Simulation summary

trigonal V2CrK3O8 [P-3m1, No. 164] by r²SCAN -> largest local magnetic moment (spin contribution) 2.790 μB
orthorhombic CrSbO4 (chromium antimonate) [Cmcm, No. 63] by r²SCAN (remark: not the ground state) -> largest local magnetic moment (spin contribution) 2.836 μB